Computed values

- bare amorphous Al2O3, Al atom (in C2H6Al; bonded to 2 C, and to 2 O of the surface) of reacted AlMe3 (split into C2H6Al (on Al and O) and CH3 (on Al)), coverage 0.90 per nm²: HSE06 ΔSCF on r²SCAN+rVV10 geometries (remark: its lab check passed, but had no case like this; one small patch, and a learned potential made the glass; other products may be lower) ΔBE(Al 2p3/2) vs. the substrate peak 0.03 eV
- clean NiAl(110) surface, surface Al atom (bonded to 6 Ni and 4 Al, and to O of the adsorbate; 0.1 Å above the adsorbate-free surface's top heavy atom) beside intact adsorbed H2O2, coverage 1.08 per nm²: r²SCAN ΔSCF on r²SCAN+rVV10 geometries (remark: its lab check passed, but had no case like this; at best metastable, as a reacted form is lower) ΔBE(Al 2p3/2) vs. the substrate peak 0.33 eV, initial-state component of the Al 2p3/2 binding energy shift with respect to the substrate line 0.44 eV, final-state contribution to the Al 2p3/2 core-level shift relative to the substrate peak -0.11 eV
- clean RuAl(110) surface, surface Al atom (bonded to 6 Ru and 3 Al, and to 2 Si of the adsorbate; level with the adsorbate-free surface's top heavy atom) beside reacted trisilylamine (split into H4NSi3 (on Al and Ru) and 5 × H (on Ru)), coverage 1.00 per nm²: PBEsol ΔSCF on r²SCAN+rVV10 geometries (remark: its lab check passed, but had no case like this; other products may be lower) ΔBE(Al 2p3/2) vs. the substrate peak 0.54 eV